First-principles data

LAK + Landauer transport predicts that substitutional Ru (Si site) at the (011) twin boundary of NiSi in the MnP structure (solute coverage 3.01 atoms/nm²) (remark: the same calculation in r2SCAN missed its lab check on pure metals' clean boundaries; the solute changed the boundary's structure; may not be converged) has a specific resistance added to the clean boundary's of 0.86 fΩ m², a specific resistance of 2.74 fΩ m², a mean electron reflection probability of 60.6 % and a Landauer conductance per area of 0.2207 ×10¹⁵ S/m².
RPBE gives a single Cu adatom at an A step (with a square microfacet) of Os(0001) (remark: the same calculation in r2SCAN+rVV10 missed its lab check on barriers) a hopping barrier on the upper terrace of 0.128 eV, a hopping barrier along the step's foot of 0.559 eV, a barrier for descending the step by a hop, from its upper edge of 0.186 eV and a Ehrlich-Schwoebel barrier by a hop (descent saddle less terrace saddle) of -0.013 eV.